Cu self-adatom on Cu(111) in the presence of 0.25 ML I by r²SCAN+rVV10 (remark: this method missed its lab check on metal adatoms; the added element's arrangement is assumed) -> energy of adsorption from the free atom (negative for stable adsorption) -3.570 eV
one Mo adatom on 0.25 ML N/Ru(0001) by RPBE (remark: the same calculation in r2SCAN+rVV10 missed its lab check on metal adatoms; the added element's arrangement is assumed) -> energy of adsorption from the free atom (negative for stable adsorption) -4.269 eV